DFT results

## HfSiO4 in I41/amd, Si on Hf's site next to interstitial H, charge -1, C1 symmetry, atom: the defect's Si, with 1 H and 3 O as neighbours
r²SCAN results
Einstein wavenumber ν̃_E in the stiffest direction with the remaining atoms held fixed: 682 cm-1
Einstein-oscillator wavenumber ν̃_E for one atom vibrating along its second-stiffest axis in an otherwise rigid lattice: 592 cm-1
ν̃_E (softest axis, all other atoms fixed): 469 cm-1

## amorphous TiO2 with 4.1×10¹⁴ OH/cm², reaction O-[C3H9Si]* + MoO2Cl2 → O-MoOCl2(O[C3H9Si])* at a full inhibitor layer of (dimethylamino)trimethylsilane (bound by SiMe3(NMe2) + H* → SiC3H9* + C2H7N; 3.4 per nm²), less one molecule per cell,, 1.46 nm² cell, gas at 10 Pa
transition-state theory on ωB97M-V//r2SCAN+rVV10 results
remark: not checked against measurements; one patch of a glass that a learned potential made; the product can fall back, so it assumes a further step that takes 1 s; with estimated vibrations
lg(r_net / s⁻¹) per site, competing pathways excluded, T = 250 °C: -10.7
lg(r_net / s⁻¹) per site, competing pathways excluded, T = 400 °C: -8.8
lg(r_net / s⁻¹) per site, competing pathways excluded, T = 550 °C: -9.5

## O-deficient, Gd-doped monoclinic Hf0.5Zr0.5O2 (P21/c), 6.25% of cation sites holding Gd and 1.56% of O sites empty for charge neutrality, clamped to the polar phase's (001) plane at +1% biaxial strain, in its own lowest orientation, one quasi-random Hf15Zr15Gd2O63 cell
HSE06 on r2SCAN+rVV10 geometries results
remark: not checked against measurements; 4f levels left out
calculated band-gap energy (counting any defect levels): 5.36 eV

## amorphous indium gallium zinc oxide with an atomic ratio of In:Ga:Zn = 3:1:2, O atom (of those within 4 Å) whose 1s level changes most at an O vacancy (charge +2)
r2SCAN with a full core hole results
remark: such values missed their lab check; a learned potential made the glass; some sites include a lasting rearrangement of the glass
O K-edge absorption centroid (528–548 eV, 1 eV broadening, calibrated to the measured ZnO peak, maximum over 16 sites): 538.94 eV
1-standard-deviation spread in the center of gravity of the O K-edge absorption spectrum over 16 sites: 0.28 eV
avg. O K-edge XAS ΔE_onset (16 sites, ref. same atom without defect): -0.02 eV
O K-edge absorption onset shift relative to the same atom without the defect, minimum over 16 sites: -0.76 eV
edge-onset shift ΔE in the O K-edge absorption spectrum versus the same atom in the defect-free host, highest of 16 sites: 0.62 eV
site-to-site variation in the shift of the oxygen K-edge onset (1σ, 16 sites): 0.41 eV

## N on O's site in amorphous Ga-Zn oxide (Ga:Zn = 5:1), at an O site originally bonded to Ga at 1.84 Å, Ga at 1.92 Å, Ga at 1.96 Å
r²SCAN results
remark: a learned potential made the glass; not checked against measurements, and a related check on crystals missed; a single hole may be bound too weakly; one site in one model
effective electron correlation energy (U): 0.79 eV

## gas-phase reaction Ru(EtCp)Et(CO)2 → RuEt(CO)2 + EtCp
PBE0-D3(BJ) results
shortest Ru-C separation between the reactant's central atom and its leaving ligand: 2.251 Å
longest Ru-C bond length to the leaving ligand in the reactant: 2.285 Å
total Wiberg-Mayer bond order to the leaving ligand: 1.09
total Bader charge of the departing ligand in the reactant complex: -0.20 e
electronic dissociation energy to frozen fragments: 494 kJ/mol

## amorphous indium gallium zinc oxide with an atomic ratio of In:Ga:Zn = 2:1:1, Ga atom (neighbours O at 1.83, 1.88 and 1.89 Å; H at 1.71 Å; nearest metal Zn at 2.63 Å; 1.71 Å from the defect) at an O vacancy holding two H (charge +2; as one H on metal and a hydroxyl; the missing O was bonded to 1 In, 1 Ga and 1 Zn; nearest metals Ga at 1.8 Å, Zn at 2.1 Å, In at 2.1 Å, Ga at 3.0 Å and Zn at 3.6 Å)
LAK ΔSCF on r2SCAN geometries results
remark: not checked against measurements; a learned potential made the glass; includes a lasting rearrangement of the glass; without the cell's charged background, about 0.2 eV higher per unit of positive charge
ΔEB(Ga 2p) with respect to the pristine-film Ga average: 0.44 eV

## pristine (001) facet of C54-type TiSi2, surface Si atom (bonded to Si and 3 Ti, and to 2 Si of the adsorbate; 0.1 Å above the adsorbate-free surface's top heavy atom) beside reacted Si2H6 (split into 2 × SiH3 (on Si and Ti)), coverage 0.64 per nm²
PBEsol ΔSCF on r2SCAN+rVV10 geometries results
remark: its lab check passed, but had no case like this; the thin slab distorts; the surface is metastable, as it has a lower form; other products may be lower
Si 2p3/2 core-level binding energy relative to EF (calibrated against one experimental peak): 99.66 eV
Si 2p3/2 relative binding energy (substrate line set to zero): 0.50 eV

## isolated system of one neutral argon atom and one neutral lead atom, lowest electronic state found, relative to the separate atoms
scalar-relativistic CCSD(T) results
remark: not checked against measurements
V(r = 0.9 Å): 277.6 eV

## conversion of HF and SiCl(OH)(OSiH3)2 to HCl and SiF(OH)(OSiH3)2 in an aqueous medium, undissociated molecules at 1 mol/L in pure water, no explicit solvent
ωB97M-V/SMD//B3LYP-D4 results
remark: checked against only a few measurements; the continuum hydrates HF too weakly
Gibbs free energy of reaction at 25 °C: -44.0 kJ/mol
electronic reaction energy ΔE: -39.0 kJ/mol

## SnO2 (tetragonal, P42/mnm) with 3.12% H occupancy of the O site (1.7×10²¹ cm⁻³), periodic array of neutral dopants, at the undoped r2SCAN lattice, no spin-orbit coupling
r²SCAN results
remark: not checked against measurements
EF − E_CBM of the pure host at equal electron concentration with a homogeneous compensating background charge: 1.587 eV

## pristine Cu(111), F atom (bonded to Al) of intact adsorbed AlF3, coverage 1.14 per nm²
RPBE ΔSCF on r2SCAN+rVV10 geometries results
remark: not checked against measurements
BE(F 1s) + Φ(adsorbate-free surface) − BE(F 1s, F bonded to Al in AlF3 gas): -4.15 eV

## ionizing electron–SbH2(SH) collision producing SbH2 + SH⁺ + 2e in the gas phase
PBE0-D3(BJ)//ωB97X-D3(BJ) results
remark: not checked against measurements
0 K thermochemical threshold energy: 12.88 eV

## reaction WF5(OH)(g) + e⁻ → WF5⁺(g) + OH(g) + 2e⁻
B2GP-PLYP-D3(BJ)//ωB97X-D3(BJ) results
remark: not checked against measurements
0 K thermochemical threshold energy: 13.18 eV

## gas-phase reaction GeCl(OH)3 → GeCl(OH)2 + OH
a collision-limit estimate on r2SCAN-D4//PBE0-D3(BJ) results
remark: not checked against measurements
log10 of an upper bound on the high-pressure rate constant in s⁻¹ at 200 °C: -26.4
log10 of an upper bound on the high-pressure rate constant in s⁻¹ at 300 °C: -18.6
log10 of an upper bound on the high-pressure rate constant in s⁻¹ at 400 °C: -13.1

## 2H-MoS2 in P63/mmc, Ag on Mo's site, with the pure elements as reservoirs
r2SCAN+rVV10 with HSE06 band edges results
remark: not checked against measurements
formation energy for EF in the middle of the band gap: 6.82 eV
most stable charge state with the Fermi level at midgap: -1 e

## Mo2N in I41/amd, Ru on Mo's site
RPBE on r2SCAN geometries results
remark: not checked against measurements; the host's order may not be its lowest; the perfect host can distort, which makes this less sure; the ideal crystal is unstable in this method; may not be converged with the cell's size
solution energy of Ru relative to bulk Ru and bulk Mo: 0.61 eV

## reaction Mo(C6H6)* + O* → Mo* + cyclo[CH(O)CHCHCHCHCH]* on Mo(111)
RPBE//rev-vdW-DF2 results
remark: this method puts whole depositions too far uphill
reaction energy relative to isolated adsorbed species, without coadsorbate interactions: 1.93 eV

## MoP in P-6m2, free-standing 1.11 nm thick (0001) film, 7 atomic layers, both faces Mo-terminated
PBEsol + non-self-consistent spin-orbit coupling on rescaled r2SCAN geometries results
density of states at the Fermi level: 0.924 states/(eV atom)

## NH2/NH-terminated amorphous Si3N4 (4.3 NH2/nm², 4.3 NH/nm²), reaction [C2H3O2]* + Hf(OiPr)4 → OiPr* + [C2H3O2]Hf(OiPr)3 (Hf(OiPr)4 = tetraisopropoxohafnium) at a full inhibitor layer of acetic acid (bound by AcOH + NH2* → C2H3O2* + NH3; 4.3 per nm²), 1.16 nm² cell, gas at 10 Pa
transition-state theory on HSE06-D3(BJ)//r2SCAN+rVV10 results
remark: not checked against measurements; crowded by its periodic images; its edge-sharing tetrahedra may be unusually reactive; one patch of a glass that a learned potential made; the slab has a lower form; with estimated vibrations
lg(k/s⁻¹) for the reaction starting from the adsorbed state, 250 °C: -11.7

## the aqueous cleavage of the Si-Si bond of Si(SiH3)F2-SiH3 (a cluster model of silicon) by HF with H3O⁺, 3 further explicit waters, etchant at 1 mol/L, its parts already together, associative path
PBE0-D3(BJ)/SMD//B3LYP-D4 results
remark: this method missed its lab check
ΔG of the reactant complex vs. separated reactants (25 °C): 30.0 kJ/mol
free energy of TS1 (Si–F formation with H transfer) relative to the isolated reactants at 25 °C: 49.9 kJ/mol
ΔGIM relative to the sum of the isolated reactants (adduct intermediate, T = 25 °C): 48.0 kJ/mol
Gibbs energy ΔG of the second TS (silicon–silicon bond cleavage and hydrogen transfer) relative to the separate reactants at 25 °C: 114.3 kJ/mol
product-complex free energy at 25 °C, referenced to the free reactants: -71.7 kJ/mol

## gaseous CuCp(NMe3), name: (cyclopentadienyl)(trimethylamine)copper
binary-encounter-Bethe (BEB) theory on Hartree-Fock orbitals with an ωB97M-V threshold results
remark: not checked against measurements; its ionization threshold is unsure; Hartree-Fock's electronic state may differ from DFT's
total electron impact ionisation cross-section at 8 eV: 0.652 Å²
total electron impact ionisation cross-section at 10 eV: 1.67 Å²
total electron impact ionisation cross-section at 12 eV: 2.57 Å²
total electron impact ionisation cross-section at 15 eV: 4.31 Å²
total electron impact ionisation cross-section at 20 eV: 8.60 Å²
total electron impact ionisation cross-section at 30 eV: 15.7 Å²

## amorphous SiO2 with 4.1×10¹⁴ OH/cm², reaction O-H* + SiMe2(tBu)(NMe2) → O-SiMe2(tBu)* + HNMe2 (SiMe2(tBu)(NMe2) = (tert-butyl)(dimethylamino)dimethylsilane), 1.45 nm² cell, gas at 10 Pa
transition-state theory on rev-vdW-DF2//r2SCAN+rVV10 results
remark: this method missed its lab check on sticking probabilities; a lower path may exist; one patch of a glass that a learned potential made; the slab has a lower form
Arrhenius Ea of the reaction from the adsorbed state at 250 °C: 0.79 eV
lg(k/s⁻¹) for the reaction starting from the adsorbed state, 250 °C: 4.4
log10 of the back-reaction rate constant in s⁻¹ at 250 °C: -0.6
log10 of the reactive uptake coefficient at 250 °C: -6.2

## P substituting for Co at the Σ11 (113)[1-10] symmetric tilt grain boundary in fluorite CoSi2, 1.07 solute atoms per nm²
r2SCAN + Landauer transport results
remark: this method missed its lab check on pure metals' clean boundaries; may not be converged
solute-induced increase in specific grain boundary resistance: -0.060 fΩ m²
specific resistance: 1.93 fΩ m²
average reflection probability R: 60.7 %
specific Landauer conductance (per unit area): 0.3149 ×10¹⁵ S/m²

## amorphous HfO2 layer between (001)-oriented Ti3AlC electrodes, O atom (bonded to 1 Al at 1.85 Å and 2 Hf at 2.03 to 2.73 Å; 2.0 Å into the amorphous HfO2 from the electrode's outer plane) in a stack
r2SCAN ΔSCF results
remark: atoms' shifts narrowly missed their lab check; one small model of the interface; the stack's own moments are left out; the oxide's binding energies are probably too high
O 1s core-level binding energy referenced to EF and calibrated against one experimental peak: 530.21 eV

## bare TiN(100) vs. amorphous SiO2 (4.1 OH nm⁻²), initial uptake of HfCl4 after the inhibitor ethanol (100 Pa; a full layer wherever it stays), precursor at 10 Pa
transition-state theory on optB88-vdW//r2SCAN+rVV10 (no better than guessing on published processes) results
remark: r2SCAN+rVV10 missed its lab check on sticking probabilities; first steps on ideal surfaces, not a film's selectivity; one patch of a glass that a learned potential made; the slab has a lower form; this approach missed its lab check on selectivity; uptake on TiN(100) is rough
log10 of the uptake rate ratio, TiN(100) versus SiO2, 150 °C: -16.3
log10 of the uptake rate ratio, TiN(100) versus SiO2, 250 °C: -14.0

## Cu2O in Pn-3m, As on O's site
DD-RSH-CAM results
remark: this charge state isn't settled
minimum As–Cu interatomic distance in charge state 0: 2.22 Å
off-centre displacement of the As atom at charge 0: 0.35 Å
minimum As–Cu interatomic distance in charge state -1: 2.22 Å
off-centre displacement of the As atom at charge -1: 0.19 Å

## initially clean bixbyite In2O3(111) with 13.5 adsorbed H atoms per nm², 1.78 nm² cell
r2SCAN+rVV10 results
remark: a rebuilt layer, which a real surface needn't reach; electrons probably enter the slab's conduction band, so it's sensitive to the cell and method
mean QTAIM (Bader) atomic charge of added H bonded to 1 O: 0.58 e
average H-O distance for added H with 1 bonded O neighbors: 0.970 Å

## isolated system of one neutral tantalum atom and one neutral osmium atom, lowest electronic state found, relative to the separate atoms
scalar-relativistic r2SCAN results
remark: not checked against measurements
V(r = 1 Å): 268.2 eV

## 4H-SiC/SiO2 heterostructure formed on the polar faces, O atom (bonded to 2 Si at 1.62 to 1.63 Å with an angle of 145°; 3.5 Å from the defect's centre; 3.8 Å into the amorphous SiO2 from the interface at the Si face (0001) of 4H-SiC) at a Si dangling bond (backed by three O) (charge -1; 4.7 Å into the amorphous SiO2 from the interface at the Si face (0001) of 4H-SiC) in a stack
r2SCAN ΔSCF on HSE06 geometries results
remark: atoms' shifts narrowly missed their lab check; one small model of the interface
O 1s core-level shift with respect to the mean binding energy in the interior of a-SiO2 without the defect: -1.10 eV

## gas-phase ligand exchange between RuF5 and AlH3 to form RuHF4 and AlH2F
PBE0-D3(BJ)//ωB97X-D3(BJ) results
remark: not checked against measurements; part of the path wasn't followed, so the barrier may be higher
transition-state enthalpy at 298 K (relative to the separated reactants, quartet path): -38.7 kJ/mol

## wurtzite AlN in P63mc, O on N's site next to a vacancy of N, charge -1, spin 1/2, about Cs symmetry, nucleus: O with 3 Al at 1.81 to 1.89 Å, part of the defect, 2.54 Å from the atom with the most spin
r2SCAN on HSE06 geometries results
nuclear quadrupole coupling constant of ¹⁷O: 2.59 MHz
atomic spin population (Voronoi partitioning): 0.017 electrons